Calculations on CaBa2P2 (space group P21/c) with r²SCAN+rVV10 yield a Pugh's ratio B/G of 2.44, a longitudinal sound velocity of 3.84 km/s, a shear wave velocity of 1.98 km/s, an average sound velocity of 2.21 km/s, a characteristic Debye temperature Θ of 205 K and a theoretical minimum κL of 0.42 W/(m·K).
With r²SCAN, we obtain for Al3AuPdNiZr3 (space group P-6) (remark: metallic, and in good metals electrons carry most of the heat) a Pugh's ratio B/G of 2.51, a longitudinal sound velocity of 5.41 km/s, a shear wave velocity of 2.76 km/s, an average sound velocity of 3.09 km/s, a characteristic Debye temperature Θ of 355 K and a theoretical minimum κL of 0.91 W/(m·K).
Calculations on Sn3Mg6Ba2 (space group P-62m) with r²SCAN (remark: metallic, and in good metals electrons carry most of the heat) yield a Pugh's ratio B/G of 1.37, a longitudinal sound velocity of 4.29 km/s, a shear wave velocity of 2.61 km/s, an average sound velocity of 2.88 km/s, a characteristic Debye temperature Θ of 277 K and a theoretical minimum κL of 0.55 W/(m·K).
With r²SCAN, we obtain for CeBaN2 (space group P63/mmc) a Pugh's ratio B/G of 2.60, a longitudinal sound velocity of 5.00 km/s, a shear wave velocity of 2.52 km/s, an average sound velocity of 2.82 km/s, a characteristic Debye temperature Θ of 318 K and a theoretical minimum κL of 0.80 W/(m·K).